1. an isolated pair of neutral Cl and Pb atoms, lowest electronic state found, the interaction energy over the bare nuclei's repulsion: scalar-relativistic r2SCAN (remark: not checked against measurements) screening function (0.3 Å apart) 0.122, screening function (0.35 Å apart) 0.0958, screening function (0.4 Å apart) 0.0762, screening function (0.45 Å apart) 0.0611, screening function (0.5 Å apart) 0.0496, screening function (0.6 Å apart) 0.0340
2. an isolated pair of neutral Si and Ta atoms, lowest electronic state found, the interaction energy over the bare nuclei's repulsion: scalar-relativistic r2SCAN (remark: not checked against measurements) screening function (0.25 Å apart) 0.163, screening function (0.3 Å apart) 0.124, screening function (0.35 Å apart) 0.0966, screening function (0.4 Å apart) 0.0767, screening function (0.45 Å apart) 0.0615, screening function (0.5 Å apart) 0.0494